Ag₃Cu₂ (C2/m, monoclinic) was studied in hybrid DFT (HSE06) (remark: doubtful: it relaxed to a cell whose proportions differ from the given one's by over 8%), where its electronic density of states near the Fermi level (within about 0.2 eV) equals 0.226 states/eV per atom.